DFT-r2SCAN gives LuSc6Se8 (P63mc) a theoretical band-gap energy of 0.0 eV. DD-RSH-CAM with spin-orbit coupling predicts that Cs2Te3 (No. 36) has a theoretical band-gap energy of 1.5 eV. DFT-HSE06 predicts that Li8ZrW6N12 (No. 12) has a theoretical band-gap energy of 1.2 eV. DFT-PBEsol predicts that Cr3CoBe3B2 (P-62m) has a theoretical band-gap energy of 0.0 eV. DFT-HSE06 gives BeHfO3 (No. 167) a theoretical band-gap energy of 6.4 eV. DFT-r2SCAN predicts that 2H-MoTe2 (P63/mmc) has a theoretical band-gap energy of 1.1 eV. In the lab, it shows a band gap of 1.0 eV (single crystal, resistivity versus temperature). r2SCAN+rVV10 gives CsInAs4 (No. 5) a theoretical band-gap energy of 1.4 eV. DFT-r2SCAN predicts that LiPtAsO5 (No. 2) has a theoretical band-gap energy of 2.6 eV. DFT-HSE06 gives La3Au3Bi3As (R3c) a theoretical band-gap energy of 0.8 eV. DFT-HSE06 predicts that Re2IrB6 (Cmcm) has a theoretical band-gap energy of 0.0 eV. G0W0 with spin-orbit coupling predicts that K3Bi2V3O12 (No. 15) has a theoretical band-gap energy of 4.7 eV. DFT-r2SCAN gives Bi6PoO12 (R-3) a theoretical band-gap energy of 1.5 eV.